Computed values

formula & system & functional & result \\
\hline
PtCl2(CO)2 + In(CH3)3 → Pt(CH3)Cl(CO)2 + In(CH3)2Cl TS (ligand exchange, gas phase) & on the singlet potential energy surface & ωB97X-D3(BJ) & magnitude of the imaginary frequency 162 cm-1; total Hirshfeld charge on the first reactant's atoms 0.12 e \\
second transition state in the aqueous cleavage of the Sn-O bond of Sn(CH3)(OH)2-OSn(OH)2CH3 (a cluster model of a tin-oxo resist) by Cl⁻ & 3 further explicit waters, etchant at 1 mol/L, a path on which the metal first binds the new group; at this point: Sn-O breaks & B3LYP-D4/C-PCM & magnitude of the imaginary frequency 76 cm-1 \\
transition state of the gas-phase protolysis WH2Cp2 + CH3CH2OH → WH2(CH3CH2O)Cp + CpH & on the singlet potential energy surface & ωB97X-D3(BJ) & magnitude of the imaginary frequency 1323 cm-1; total Hirshfeld charge on the first reactant's atoms 0.02 e \\
transition state of the gas-phase ligand exchange PtH(CH3)2Cp + SiH4 → PtH2(CH3)Cp + SiH3CH3 & on the singlet potential energy surface & ωB97X-D3(BJ) & magnitude of the imaginary frequency 392 cm-1; Pt-Si distance (additional bond between the two reactants) 2.28 Å; Pt-Si Mayer bond order (additional bond between the two reactants) 0.63; Pt-H distance (additional bond between the two reactants) 1.89 Å; Pt-H Mayer bond order (additional bond between the two reactants) 0.26; total Hirshfeld charge on the first reactant's atoms -0.04 e \\
transition state of the gas-phase ligand exchange Rh(EtCp)(cod) + Al(CH3)3 → Rh(CH3)(cod) + Al(EtCp)(CH3)2 & singlet path, step 1 of 2; cod: 1,5-cyclooctadiene & ωB97X-D3(BJ) & magnitude of the imaginary frequency 114 cm-1; total Hirshfeld charge on the first reactant's atoms 0.28 e \\
the second transition state in the aqueous cleavage of the Si-N bond of Si(NHSiH3)2(NH2)-NHSiH3 (a cluster model of silicon nitride) by HF & 3 further explicit waters, etchant at 1 mol/L, associative path; at this point: 2 H transfers & B3LYP-D4/C-PCM & magnitude of the imaginary frequency 873 cm-1 \\
transition state of the gas-phase ligand exchange Cu(acac)2 + Al(C2H5)3 → Cu(C2H5)(acac) + Al(C2H5)2(acac) & doublet path, step 1 of 2; acac: acetylacetonate & ωB97X-D3(BJ) & magnitude of the imaginary frequency 109 cm-1; Cu-Al distance (additional bond between the two reactants) 2.57 Å; Cu-Al Mayer bond order (additional bond between the two reactants) 0.17; O-Al distance (additional bond between the two reactants) 2.28 Å; O-Al Mayer bond order (additional bond between the two reactants) 0.22; total Hirshfeld charge on the first reactant's atoms 0.22 e \\
the transition state of the gas-phase protolysis WOCl4 + CH3CH(CH3)OH → WO(CH3CH(CH3)O)Cl3 + HCl & singlet path & ωB97X-D3(BJ) & magnitude of the imaginary frequency 879 cm-1; total Hirshfeld charge on the first reactant's atoms -0.14 e \\
the transition state of the gas-phase protolysis Si(CH3)2(NH2)2 + NH3 → Si(CH3)(NH2)3 + CH4 & singlet path & ωB97X-D3(BJ) & magnitude of the imaginary frequency 1111 cm-1; Si-H distance (additional bond between the two reactants) 1.97 Å; Si-H Mayer bond order (additional bond between the two reactants) 0.14; total Hirshfeld charge on the first reactant's atoms -0.20 e \\
transition state of the gas-phase abstraction TaH3Cp2 + NH2 → TaH2Cp2 + NH3 & along the doublet reaction coordinate & ωB97X-D3(BJ) & magnitude of the imaginary frequency 129 cm-1; total Hirshfeld charge on the first reactant's atoms 0.07 e; net spin population on the first reactant's atoms 0.16 \\
transition state of the gas-phase ligand exchange TaH3Cp2 + AlCl3 → TaH2Cp2Cl + AlHCl2 & on the singlet potential energy surface & ωB97X-D3(BJ) & magnitude of the imaginary frequency 220 cm-1; Ta-Al distance (additional bond between the two reactants) 3.51 Å; Ta-Al Mayer bond order (additional bond between the two reactants) 0.17; total Hirshfeld charge on the first reactant's atoms 0.42 e \\
transition state of the gas-phase protolysis Rh(CH2CHCHCH2)Cp + CH3SH → Rh(CH2CHCHCH2)(CH3S) + CpH & on the singlet potential energy surface & ωB97X-D3(BJ) & magnitude of the imaginary frequency 937 cm-1; total Hirshfeld charge on the first reactant's atoms 0.06 e \\